Calculated properties

At the level of a mean-field microkinetic model on RPBE//rev-vdW-DF2 (worse than guessing on published processes), thermal ALD of Ir on Ir(211) using Ir(hfac)(CO)₂ followed by H₂ (doses: 10 Pa for 2 s then 100 Pa for 10 s, with 5 s purges, hfac: hexafluoroacetylacetonate) (remark: this model missed its lab check; every site acts as a step edge in the model; the precursor already loosens a ligand as it lands; the model has no sink for the precursor's carbon, so any that stays limits growth; no growth of Ir, with solid C favoured; that may be false, as this functional puts deposition too far uphill) shows a net GPC (Ir, 100 °C) of 0.025 atoms/nm².